formula, space group, system, method, remark, result
hydroxylated monoclinic HfO2 (-111) carrying terminal OH at 2.3 nm⁻² and bridging OH at 2.3 nm⁻², -, "ordered monolayer of the silanetriol C12H28O3Si (O-H* + R-Si(OH)3 → O-Si(OH)2R* + H2O, R = dodecyl), 4.58 molecules per nm², 2 per cell", optB88-vdW on rev-vdW-DF2 geometries, this kind of calculation missed its lab check; such changes were mostly too negative; the silanes aren't cross-linked, "change in work function on coating (the step in the vacuum level, with no band bending) -0.07 eV"
alpha-aluminum(III) oxide, -, "Zr–Ge defect pair (Zr_Al–Ge_Al), charge -2, atom: Al with 3 O at 1.79 Å, 2.5 Å from the defect", r²SCAN, -, Bader charge of Al (ground state) 2.43 e; change in the Bader charge of Al (from the perfect crystal) -0.09 e
interstitial Zn in amorphous Na2Si2O5, -, Fermi level at mid-gap, HSE06 on r2SCAN geometries, not checked against measurements; a learned potential made the glass, most stable charge state 2 e
the reaction Al(CH3CH(CH2)CH3)(Cp)* → Al(Cp)* + CH3CH(CH2)CH3* on Al-terminated Ni2Al3(10-11), -, -, harmonic transition-state theory on RPBE//rev-vdW-DF2, -, "log10 of the forward rate constant in s⁻¹ (200 °C) 8.8; log10 of the forward rate constant in s⁻¹ (300 °C) 9.6; log10 of the forward rate constant in s⁻¹ (400 °C) 10.1; log10 of the backward rate constant in s⁻¹ (300 °C, per site at unit coverages) -0.8"
reaction Hf(NH2)CpCl3* → Hf(HCl)Cp(NH)Cl2* on Hf/N-terminated HfN(100), -, -, harmonic transition-state theory on r2SCAN+rVV10//rev-vdW-DF2, "the same calculation in rev-vdW-DF2 missed its lab check on barriers; an adsorbate's ring lies on the surface, and has nearly left its metal; the path's real top is probably higher; probably too high; only an estimate, as no saddle converged", log10 of the backward rate constant in s⁻¹ (300 °C) 4.0
4H-carborundum, "P63mc, hexagonal", "Cl–Al defect pair (Cl_C–Al_Si), 4H polytype, charge -2, on the C site with 4 Si at 1.88 to 1.90 Å and the Si site with 4 C at 1.88 to 1.89 Å, atom: Al with 3 C at 1.92 to 1.93 Å and 1 Cl at 2.23 Å, part of the defect", PBEsol ΔSCF on r2SCAN geometries, "such values missed their lab check, which had only other elements", core-level Al 2p binding-energy shift (relative to Al on Si's site at charge -1) 0.60 eV
anatase titanium(IV) oxide, -, "Ti vacancy, net spin 2 μB at charge 0 and 1 μB at charge -1, in a metastable form at charge -1", HSE06, one charge is never the lowest (negative U); from an extrapolated curve; such values missed their lab check, "relaxation energy (charge -1, from the geometry of charge 0) 1.89 eV; Huang Rhys factor (charge -1, from the geometry of charge 0) 41"
reaction Ni(CH3CH(CH3)NC(CH3)NC(CH3)CH3)(iPr-amd)* → Ni(iPr-amd)* + CH3CH(CH3)NC(CH3)NC(CH3)CH3* on Al-terminated NiAl(100), -, "iPr-amd: N,N'-diisopropylacetamidinate", RPBE//rev-vdW-DF2, "only an estimate, as no saddle converged", activation barrier from the adsorbed reactant 0.54 eV